Computed values

C_i near the SiO2/4H-SiC(1-100) interface, 0.9 Å into the 4H-SiC from interface 1, bonded to 3 C at charge +2, bonded to 3 C + 1 Si at charge -2
functional: r2SCAN
remark: one site in one model; shallow levels aren't counted; includes a wider rearrangement of the stack; the defect moves or rebonds away from this site
stable charge state in the p-type limit (EF at the top of the 4H-SiC valence band): 2 e
stable charge state for EF at the 4H-SiC conduction band minimum: -1 e